Sn3Se3S, neutral Se on the Sn site (next to 2 S and 2 Se) in a sheet, 28-site supercell
functional: DFT (PBEsol)
remark: doubtful
electron affinity (EA): 4.9 eV

molybdenum ditelluride (MoTe2), 2D slab
functional: N12-SX
electron affinity (EA): 3.5 eV

Ca2SF2, (11-20)-oriented film, approximately 10 Å thick, indexed in the ordered unit cell, with Pb on the outermost Ca sites
functional: r2SCAN meta-GGA
electron affinity (EA): 2.6 eV

La2FePdO6 (R-3), (11-20) surface, 8.5 Å film
functional: HSE06 hybrid DFT
remark: not the ground state
electron affinity (EA): 5.1 eV

Sn2S3, sheet
functional: MS0
electron affinity (EA): 4.5 eV

BaPdTe, (110)-oriented film, approximately 11 Å thick, indexed in the ordered unit cell, with Ca on the outermost Ba sites
functional: r2SCAN meta-GGA
electron affinity (EA): 3.3 eV

Ge9C, (010)-oriented film, roughly 8 Å in thickness, outermost Ge sites occupied by Si
functional: r2SCAN meta-GGA
electron affinity (EA): 4.7 eV

Cd4HgS3Se2 (010) surface (Imm2, #44), slab thickness = 10.5 Å
functional: TM
electron affinity (EA): 4.6 eV

bismuth sulfobromide (BiSBr) (P21/m, #11), 2D slab, 3 monolayers
functional: rVV10
electron affinity (EA): 5.3 eV

InGaTe3 (010) surface (P21/c, #14), slab thickness = 8.1 Å
functional: WC
electron affinity (EA): 4.3 eV

Ga4AlAs5 (Cm), (010) surface, 4.0 Å film
functional: DFT-LDA
electron affinity (EA): 3.7 eV

AcBr2I (100) surface (Cmcm, #63), slab thickness = 9.6 Å
functional: DFT (PBEsol)
electron affinity (EA): 2.9 eV